DFT results

| Formula | Space group | Theory | Result |
|---|---|---|---|
| Sr4Pd3P | Pmm2 | r²SCAN | Sr-4d N(EF) per eV per Sr atom 0.41; Pd-4d N(EF) per eV per Pd atom 0.11; P-3p N(EF) per eV per P atom 0.32 |
| C6H13NO3 | P-1 | r²SCAN+rVV10 shifted to the HSE06 gap | photon energy at which the direct absorption coefficient reaches 1 μm⁻¹ 6.94 eV; calculated E_onset − Eg 0.43 eV; photon energy at which the direct absorption coefficient reaches 10 μm⁻¹ 7.48 eV; direct optical absorption coefficient α at λ = 589 nm 0.00 per μm; maximum theoretical PV efficiency for a 0.5-micrometer-thick absorber (direct absorption only) 0.0 % |